Calculated properties

When the aqueous cleavage of the In-O bond of [In(OH)3-OSi(OH)3]⁻ (a cluster model of a silicate of In) by F⁻ (3 extra explicit H2O, [etchant] = 1 M, incoming ligand coordinates to the metal first) is calculated with PBE0-D3(BJ)/SMD//B3LYP-D4 (remark: this method missed its lab check; continuum solvation is poor at so high a charge; includes the metal's uptake of water; the metal may hold too few waters; forms with a further bridge, which can be much lower, were left out), the Gibbs energy of the product complex relative to the separated reactants (25 °C) is 21.2 kJ/mol.